Computed values

NiWO4 (space group P2/c), (110) surface, 7.1 Å film
functional: DFT-PBEsol
remark: not the ground state
average nearest-neighbor distance: 1.862 angstrom
slab thickness d between the centres of the outermost atoms: 8.264 angstrom
minimum atomic pair distance r_min: 1.699 angstrom

Ni3P, (001)-oriented film, ~10 Å thick, outermost Ni replaced by Co
functional: DFT-PBEsol
average nearest-neighbor distance: 2.190 angstrom
thickness excluding van der Waals radii: 8.717 angstrom
nearest-neighbour distance from a substitution site to the rest of the slab: 2.131 angstrom

LaIr2GaGe (space group P4/nmm), (100) surface, 8.4 Å thick film
functional: DFT-r2SCAN
average nearest-neighbor distance: 2.592 angstrom
slab thickness d between the centres of the outermost atoms: 6.752 angstrom
minimum atomic pair distance r_min: 2.427 angstrom

SrPtZn (space group P-6m2), (11-20) surface, 8.6 Å thick film
functional: DFT-r2SCAN
average nearest-neighbor distance: 2.695 angstrom
slab thickness d between the centres of the outermost atoms: 6.668 angstrom
minimum atomic pair distance r_min: 2.461 angstrom

NbCo3 (space group Pmmn), (001) surface, 9.0 Å thick film
functional: DFT-PBEsol
average nearest-neighbor distance: 2.433 angstrom
slab thickness d between the centres of the outermost atoms: 7.349 angstrom
minimum atomic pair distance r_min: 2.375 angstrom

In2Ga3As4Sb (space group I-4m2), (100) surface, 6.3 Å thick film
functional: DFT-r2SCAN
average nearest-neighbor distance: 2.539 angstrom
slab thickness d between the centres of the outermost atoms: 5.208 angstrom
minimum atomic pair distance r_min: 2.455 angstrom

VNbO4 (space group C2/m), (110) surface, 3.7 Å film
functional: DFT-HSE06
average nearest-neighbor distance: 1.875 angstrom
slab thickness d between the centres of the outermost atoms: 2.996 angstrom
minimum atomic pair distance r_min: 1.801 angstrom

Zr5MoRh4 (space group P4/mmm), (110) surface, 4.7 Å film
functional: DFT-r2SCAN
average nearest-neighbor distance: 2.619 angstrom
slab thickness d between the centres of the outermost atoms: 2.441 angstrom
minimum atomic pair distance r_min: 2.594 angstrom

Sr2Cu2HfSe5 (space group C2/m), (010) surface, 6.0 Å thick film
functional: DFT-r2SCAN
average nearest-neighbor distance: 2.534 angstrom
slab thickness d between the centres of the outermost atoms: 4.805 angstrom
minimum atomic pair distance r_min: 2.308 angstrom

W7Ag (space group Cmmm), (010) surface, 6.6 Å thick film
functional: DFT-r2SCAN
average nearest-neighbor distance: 2.677 angstrom
slab thickness d between the centres of the outermost atoms: 4.645 angstrom
minimum atomic pair distance r_min: 2.617 angstrom

Pd3AgTe (space group P21/m), (010) surface, 4.7 Å thick film
functional: DFT-r2SCAN
average nearest-neighbor distance: 2.665 angstrom
slab thickness d between the centres of the outermost atoms: 2.940 angstrom
minimum atomic pair distance r_min: 2.633 angstrom

TiRhP (space group P-62m), (10-10) surface, 21.5 Å thick film
functional: DFT-PBEsol
average nearest-neighbor distance: 2.408 angstrom
slab thickness d between the centres of the outermost atoms: 20.23 angstrom
minimum atomic pair distance r_min: 2.320 angstrom

IrSbTe (space group P213), (001) surface, 12.8 Å thick film
functional: DFT-HSE06
average nearest-neighbor distance: 2.591 angstrom
slab thickness d between the centres of the outermost atoms: 11.18 angstrom
minimum atomic pair distance r_min: 2.512 angstrom

Bi2Ti2O7 (space group C2/m), (110) surface, 11.2 Å thick film
functional: DFT-HSE06
average nearest-neighbor distance: 1.865 angstrom
slab thickness d between the centres of the outermost atoms: 9.944 angstrom
minimum atomic pair distance r_min: 1.728 angstrom

Ba2MgBi2 (space group Cmc21), (100) surface, 7.5 Å film
functional: DFT-HSE06
average nearest-neighbor distance: 3.123 angstrom
slab thickness d between the centres of the outermost atoms: 5.341 angstrom
minimum atomic pair distance r_min: 2.853 angstrom

YBiO3 (space group R3c)
functional: DFT-r2SCAN
remark: doubtful
average nearest-neighbor distance: 2.229 angstrom
mean separation ⟨d⟩ between bismuth and its 6 closest neighbors: 2.420 angstrom